Simulation summary

Within PBE, Fe_Ga in ZB GaAs (1 in 16) is found to have a unit-cell parameter a of 5.733 angstrom, an average distance from the impurity site to the 4 nearest atoms of 2.402 angstrom and a lattice volume change on a per-atom basis of -0.580 %.
Within PBE+D3(BJ), ordered FeSe0.5Te0.5 [P4/nmm] is found to have a unit-cell parameter a of 3.559 angstrom, a c-axis lattice parameter of 11.93 angstrom, a mass density of 6.991 g/cm3, an average nearest-neighbour interatomic distance of 2.435 angstrom and an average layer spacing d_avg of 5.967 angstrom.
Ga_Hg in HgCdSeTe [R3m] (1 in 7) was studied in PBE, where its unit-cell parameter a equals 4.553 angstrom, its c-axis lattice parameter equals 22.22 angstrom, its average distance from the impurity site to the 4 nearest atoms equals 2.632 angstrom and its lattice volume change on a per-atom basis equals -0.282 %.
An isolated sheet of ordered Sn0.5Ge0.5Se2 was studied in PBE, where its unit-cell parameter a equals 3.753 angstrom, its b-axis length equals 6.512 angstrom, its average nearest-neighbour interatomic distance equals 2.629 angstrom, its thickness excluding van der Waals radii equals 3.144 angstrom and its mean separation ⟨d⟩ between selenium and its 3 closest neighbors equals 2.669 angstrom.